According to PBEsol, Se_P (site 2 of 2) in In3P2As (P3m1, No. 156) (1 in 8) has a computed ε(lowest unoccupied) − ε(highest occupied) of 0.000 eV.

At the PBE0@PBE level, V_Se⁰ (site 3 of 4) in aluminium selenide (R3, No. 146) (40-atom cell) shows a computed ε(lowest unoccupied) − ε(highest occupied) of 2.316 eV.

According to PBEsol, Al_In in ordered InSb0.5As0.5 (P-4m2, No. 115) (1 in 16) has a computed ε(lowest unoccupied) − ε(highest occupied) of 0.000 eV.

At the PBE level, Pb_Cu (site 2 of 2) in Cu2GaAlSe4 (I-4, No. 82) (1 in 8) shows a computed ε(lowest unoccupied) − ε(highest occupied) of 0.000 eV and a computed largest gap near E_F of 0.230 eV. As measured, undoped CuAl0.5Ga0.5Se2 (alloy) has a band gap of 2.21 eV (single crystal, 10 K, from A exciton series, wavelength-modulated reflectivity).

At the PBE level, Sb_Pb in ordered PbS0.5Se0.5 (R-3m, No. 166) (under +1.5% of biaxial strain in the (0001) plane ({111} on the underlying cubic axes), 1 in 14) shows a computed ε(lowest unoccupied) − ε(highest occupied) of 0.000 eV.

According to LDA, Sn_Si⁰ in ordered Sn0.875Si0.125 (P-43m, No. 215) (32-atom cell) has a computed ε(lowest unoccupied) − ε(highest occupied) of 0.000 eV.

At the vdW-DF-cx level, ordered GaTe0.5Se0.5 (P-6m2, No. 187) shows a computed ε(lowest unoccupied) − ε(highest occupied) of 0.043 eV.

According to LDA, C_N (next to 4 Al and 2 Sc) in ordered Sc0.6Al0.4N (Immm, No. 71) (20% C) has a computed ε(lowest unoccupied) − ε(highest occupied) of 0.000 eV.

According to rev-vdW-DF2, In_Cd (next to 3 S and 1 Te) in ordered CdS0.5Te0.5 (P3m1, No. 156) (under +3% of biaxial strain in the (0001) plane (on the ordered crystal's own axes), 1 in 18) has a computed ε(lowest unoccupied) − ε(highest occupied) of 0.000 eV.

According to MS2, CuInSSe (Pmm2, No. 25) has a computed ε(lowest unoccupied) − ε(highest occupied) of 0.178 eV.

According to PBE, Cd_Te⁰ in Mg2Cd2Se3Te (Pmm2, No. 25) (32-atom cell) has a computed ε(lowest unoccupied) − ε(highest occupied) of 0.636 eV.

According to RPBE, HgZnSTe (P3m1) has a computed ε(lowest unoccupied) − ε(highest occupied) of 0.000 eV.

At the PBEsol level, B_P⁰ (site 2 of 4) in AlGaB2P4 (P3m1, No. 156) (32-atom cell) (remark: doubtful) shows a computed ε(lowest unoccupied) − ε(highest occupied) of 0.000 eV.

According to r²SCAN, V_Nb⁰ (site 1 of 4) in Nb6AsP5 (C2, No. 5) (36-atom cell) has a computed ε(lowest unoccupied) − ε(highest occupied) of 0.000 eV.

According to PBE, S substituting for As in zinc-blende GaAs (F-43m) (1 in 16) has a computed ε(lowest unoccupied) − ε(highest occupied) of 0.000 eV.

At the RPBE level, a neutral Bi-on-Al antisite in InAlAsBi (Pmm2) (32-atom host supercell) shows a computed ε(lowest unoccupied) − ε(highest occupied) of 0.054 eV.

According to HSE03, V substituting for Ti in pyrochlore La2Ti2O7 (Fd-3m) (1 in 8) has a computed ε(lowest unoccupied) − ε(highest occupied) of 2.526 eV, a M_tot per cell of 1 Bohr magnetons and a largest on-site spin moment of 0.816 Bohr magnetons.

According to PBEsol, Si_N (next to 3 Al and 3 Sc) in Sc2AlN3 (P-3m1, No. 164) (16.7% Si) has a computed ε(lowest unoccupied) − ε(highest occupied) of 0.000 eV.

According to LAK, Cl_S (site 3 of 3) in WMo3S3Se5 (P3m1, No. 156) (1 in 9) has a computed ε(lowest unoccupied) − ε(highest occupied) of 0.000 eV.

According to PBE0, C_N (site 6 of 6) in YGa4AlN6 (P3m1, No. 156) (16.7% C) has a computed ε(lowest unoccupied) − ε(highest occupied) of 0.000 eV.

According to HSE06, a neutral W vacancy in WMoSSe3 (P3m1) (24-atom cell) (remark: doubtful: the moment doesn't fit the electron count, so bands are partly filled on this k-mesh) has a computed ε(lowest unoccupied) − ε(highest occupied) of 0.000 eV, a M_tot per cell of 1.5 Bohr magnetons and a largest on-site spin moment of 0.125 Bohr magnetons.

According to PBE, Ba substituting for Sr in SrIn2P2 (P63/mmc) (1 in 6) has a computed ε(lowest unoccupied) − ε(highest occupied) of 0.158 eV.

At the LDA level, Ga_Sn in ordered Sn0.25Si0.75 (P3m1, No. 156) (1 in 9) shows a computed ε(lowest unoccupied) − ε(highest occupied) of 0.000 eV.

According to r²SCAN+D4, V_Ga⁰ (next to 1 Ga and 3 Se) in InGa3TeSe3 (P3m1, No. 156) (under -0.75% of biaxial strain in the (0001) plane (on the ordered crystal's own axes), 32-atom cell) (remark: doubtful: the moment doesn't fit the electron count, so bands are partly filled on this k-mesh) has a computed ε(lowest unoccupied) − ε(highest occupied) of 0.000 eV.